Calculated properties

| formula | system | theory | remark | result |
|---|---|---|---|---|
| a bilayer of BiTeI (I-Bi-Te from the bottom) on BiTeI (Te-Bi-I from the bottom) sliding from AbC AcB to AbC BaC stacking | sites lettered from the bottom, anions in capitals | rev-vdW-DF2 | not checked against measurements | lattice constant (fixed at the monolayer value) 4.354 Å; change in electrostatic potential difference across the slab (vacuum above minus vacuum below) -12.3 mV; switchable P_2D (half the absolute change in vertical dipole per area) 0.054 pC/m; second-order 2D elastic constant C11 of a single sheet 28.5 N/m; second-order 2D elastic constant C12 of a single sheet 8.0 N/m |
| a bilayer of WSiGeN4 (N-Ge-N-W-N-Si-N from the bottom) on WSiGeN4 (N-Si-N-W-N-Ge-N from the bottom) sliding from AbBcBbA BaAcAaB to AbBcBbA CbBaBbC stacking | sites lettered from the bottom, anions in capitals | optB86b-vdW | not checked against measurements | lattice constant (fixed at the monolayer value) 2.957 Å; peak interlayer shear stress (out of AbBcBbA BaAcAaB stacking) 958 MPa |
| 5-layer stack of InSe in AbbA BccB AbbA BccB CaaC stacking | stacking sequence read from the bottom up, capital letters denote anions | optB86b-vdW | not checked against measurements | lattice constant (fixed at the monolayer value) 4.022 Å; potential step (top vacuum minus bottom vacuum) -13.8 mV; out-of-plane 2D polarization (positive upward) -0.122 pC/m |
| bilayer of GaSe-type GaInSe2 (Se-Ga-In-Se from the bottom) sliding from AbbA BccB to AbbA CaaC stacking | stacking sequence read from the bottom up, capital letters denote anions | optB86b-vdW | not checked against measurements | lattice constant (fixed at the monolayer value) 3.893 Å; change in electrostatic potential difference across the slab (vacuum above minus vacuum below) 35.1 mV; switchable P_2D (half the absolute change in vertical dipole per area) 0.156 pC/m |
| parallel bilayer of CdI2-type PbBr2 sliding from AbC AbC to AbC BcA stacking | stacking sequence read from the bottom up, capital letters denote anions | rev-vdW-DF2 | not checked against measurements | lattice constant (fixed at the monolayer value) 4.374 Å |
| antiparallel heterobilayer of CdCl2 on HfSe2 undergoing interlayer sliding from AbC AcB to AbC BaC | stacking written from the bottom layer up, anion sites capitalized, lattice mismatch fully accommodated by strain | rev-vdW-DF2 | not checked against measurements | unit-cell parameter 3.766 Å; change in electrostatic potential difference across the slab (vacuum above minus vacuum below) -31.9 mV; switchable P_2D (half the absolute change in vertical dipole per area) 0.141 pC/m |
| sliding vdW homobilayer of GaS (0° twist, initial stacking AbbA BccB, final stacking AbbA CaaC) | at 4 GPa vertical pressure, sites listed from the bottom up, capitals for anions | rev-vdW-DF2 | not checked against measurements | lattice constant (fixed at the monolayer value) 3.600 Å; change in electrostatic potential difference across the slab (vacuum above minus vacuum below) 74.0 mV; switchable P_2D (half the absolute change in vertical dipole per area) 0.328 pC/m; max. interlayer shear stress 931 MPa; second-order 2D elastic constant C11 of a single sheet 85.2 N/m; second-order 2D elastic constant C12 of a single sheet 19.5 N/m |
| a bilayer of HfSSe (S-Hf-Se from the bottom) on GaSe sliding from AbbA BcA to AbbA CaB stacking | sites lettered from the bottom, anions in capitals, strained to a common lattice | rev-vdW-DF2 | not checked against measurements | unit-cell parameter 3.728 Å; change in electrostatic potential difference across the slab (vacuum above minus vacuum below) 42.1 mV; switchable P_2D (half the absolute change in vertical dipole per area) 0.186 pC/m |
| antiparallel bilayer of Bi2Te3 sliding from AbCaB CbAcB to AbCaB AcBaC stacking | stacking sequence read from the bottom up, capital letters denote anions | optB86b-vdW | not checked against measurements | lattice constant (fixed at the monolayer value) 4.367 Å; change in electrostatic potential difference across the slab (vacuum above minus vacuum below) -118.7 mV; switchable P_2D (half the absolute change in vertical dipole per area) 0.525 pC/m; second-order 2D elastic constant C11 of a single sheet 56.1 N/m; second-order 2D elastic constant C12 of a single sheet 15.2 N/m |
| HfSSe (Se-Hf-S from the bottom) on SnS2 bilayer sliding from AbC AbC to AbC BcA stacking | stacking written from the bottom layer up, anion sites capitalized, lattice mismatch fully accommodated by strain | r2SCAN+rVV10 | not checked against measurements | unit-cell parameter 3.671 Å; equi-biaxial in-plane strain ε∥ in SnS2 0.43 %; biaxial strain in the HfSSe layer (Se-Hf-S from the bottom) -0.43 %; magnitude of the electrostatic potential step across a lone HfSSe layer on this lattice 0.047 V; change in electrostatic potential difference across the slab (vacuum above minus vacuum below) 42.5 mV; switchable P_2D (half the absolute change in vertical dipole per area) 0.188 pC/m |
| single layer of In2Te3 adopting an α-In2Se3-type lattice | relaxed from polar initial positions, fourfold metal on the lower side, sixfold on the upper | r2SCAN+rVV10 | - | unit-cell parameter 4.327 Å |
| MoS2, 6 layers, AbA CaC AbA BcB AbA BcB stacking | stacking sequence read from the bottom up, capital letters denote anions | LDA | not checked against measurements | lattice constant (fixed at the monolayer value) 3.120 Å; potential step (top vacuum minus bottom vacuum) -83.0 mV; out-of-plane 2D polarization (positive upward) -0.735 pC/m |